Simulation summary

Ti$_{3}$AlC(001)/a-HfO$_{2}$/Ti$_{3}$AlC(001) MIM structure, Al atom (bonded to 1 N at 1.84 Å and 7 Ti at 2.79 to 3.17 Å; bonded to the added N; in the electrode's outer plane) at N on O's site (1.6 Å into the amorphous HfO2 from the electrode's outer plane) in a stack by LAK ΔSCF on r²SCAN geometries (remark: atoms' shifts narrowly missed their lab check; one small model of the interface; the stack's own moments are left out; the frozen core made Al's shifts 12% off in test molecules) => core-level Al 2p binding-energy shift (relative to the mean line inside the electrode without the defect) 0.23 eV